Calculated properties

Crystal & Symmetry & System & Functional & Result \\
\hline
As1 In1 S4 & I-4 & Ga-on-In substitution, 1 in every 5 substituted & r2SCAN meta-GGA & lattice constant a 5.790 Å; lattice constant c 9.272 Å; mean distance from the doped site to its 4 nearest neighbours 2.298 Å; change in volume per atom -1.535 % \\
C3 N1 Ti2 Zr2 & R-3m & - & PET-OMAD-S (machine-learned potential) & bulk modulus 231 GPa \\
potassium manganate(VII) & Pnma & (001) surface, film 7.4 angstroms in thickness & HSE06 hybrid DFT & computed band gap 3.62 eV \\
Au3 Ti1 Zn2(110) surface & P4/mmm & film 4.3 angstroms in thickness & DFT (PBEsol) & density of states within about 0.2 eV of the Fermi level 0.642 states/eV per atom; spin polarisation near the Fermi level 14.21 %; largest spin moment on one atom 1.039 μB \\
In2Al6As3Sb5 & R3m & - & r2SCAN meta-GGA & computed widest gap near the Fermi level 0.214 eV; computed gap between filled and empty levels 0.214 eV \\
Cd5ZnS2Se4 & P31m & - & DFT (PBEsol) & energy of formation -0.60 eV per atom \\
Ba2CaReO6 & Fm-3m & Rb substituting for Ba, 1 in 8 & vdW-DF-cx & density of states within about 0.4 eV of the Fermi level 0.398 states/eV per atom \\
RuRhCoAl & P3m1 & (11-20) surface, 5.4 Å film & DFT (PBEsol) & density of states within about 0.2 eV of the Fermi level 1.171 states/eV per atom; spin polarisation near the Fermi level -14.25 %; largest spin moment on one atom 1.883 μB \\